Simulation summary

the BaNiSn$_{3}$(001) surface (I4mm) (NM calculation) was studied in r²SCAN+rVV10, where its surface energy equals 0.9 J/m2.

The (331) surface of Ni2ZnGe (Fm-3m) (no spin) was studied in PBE, where its surface energy equals 1.1 J/m2.

the BiBr$_{3}$(001) surface (C2/m) was studied in optB86b-vdW, where its surface energy equals 0.1 J/m2.

the Cu$_{2}$CdI$_{4}$(114) surface (I222) was studied in optB86b-vdW (remark: may be polar), where its surface energy equals 0.2 J/m2.

Within r2SCAN, the LaAlSi$_{2}$(0001) surface (P$\bar{3}$m1) is found to have a surface energy of 0.9 J/m2.

the Ba$_{2}$CuNiN$_{2}$(100) surface (P2$_{1}$/m) (NM calculation) was studied in r2SCAN, where its surface energy equals 0.5 J/m2.

Within r²SCAN+rVV10, the zincblende InP(311) surface (remark: may be polar) is found to have a surface energy of 1.0 J/m2. Measurements on InP (F-43m) find a surface energy of 0.86 J/m² ((110) face, fracture surface energy).

the half-Heusler MgPdSb(111) surface was studied in r²SCAN+rVV10, where its surface energy equals 1.1 J/m2.

the NiCuH(001) surface (P4/mmm) (NM calculation) was studied in r²SCAN+rVV10, where its surface energy equals 1.8 J/m2.

Within r²SCAN+rVV10, the (211) surface of RhSbS (P213) (remark: may be polar) is found to have a surface energy of 1.6 J/m2.

the InAlS$_{3}$(100) surface (Pnnm) was studied in r²SCAN+rVV10, where its surface energy equals 0.1 J/m2.

Within r2SCAN, the SrRu$_{2}$Ge$_{2}$(001) surface (I4/mmm) is found to have a surface energy of 1.0 J/m2.

Within PBE, the (10-10) surface of La5Tl3 (P63/mcm) is found to have a surface energy of 0.7 J/m2.

Within r²SCAN+rVV10, the W$_{2}$O$_{2}$Se$_{5}$(001) surface (C2/c) (remark: perhaps lowered by a distortion) is found to have a surface energy of 0.5 J/m2.

The (100) surface of SrNH (Pnma) was studied in r²SCAN+rVV10 (remark: perhaps lowered by a distortion), where its surface energy equals 0.7 J/m2.

Within r2SCAN, the B2 RhGa(211) surface is found to have a surface energy of 1.5 J/m2.